Calculated properties

Calculations on Si substituting for B in Ca₂BN₂F in Pnma (substituted fraction x = 1/8) with GGA-PBEsol yield a calculated gap between filled and empty levels of 0.686 eV.

With HSE06 hybrid DFT, we obtain for In₄NP₃ in Pmm2 a calculated gap between filled and empty levels of 0.200 eV.

Calculations on a neutral Y vacancy (6-fold site) in Y₂SSe₂ in Cmcm (30-atom supercell) with HSE06 hybrid DFT yield a calculated gap between filled and empty levels of 0.000 eV.

Calculations on Cu2ZnSnS4 in I-4 with rev-vdW-DF2 yield a calculated gap between filled and empty levels of 0.131 eV.

Calculations on a neutral P vacancy (site 1 of 3) in Ga₈P₃As₅ in Cm (32-atom supercell) with r²SCAN+D3(BJ) yield a calculated gap between filled and empty levels of 0.000 eV.

With GGA-PBEsol, we obtain for Al substituting for Ga (next to 4 As) in GaIn₂As₂Sb in Pmm2 (substituted fraction x = 1/4) a calculated gap between filled and empty levels of 0.000 eV.

Calculations on a neutral native Pt interstitial in PtIrBaO₆ in P312 (27-atom supercell) with HSE06 hybrid DFT yield a calculated gap between filled and empty levels of 0.238 eV, a net spin moment of the cell of 5 μB and a largest spin moment on one atom of 0.919 μB.

Calculations on a neutral Ga-on-Ir antisite (site 1 of 2) in Sc5Ir4Ga in P4/mmm (40-atom cell) with HSE06 hybrid DFT yield a calculated gap between filled and empty levels of 0.000 eV.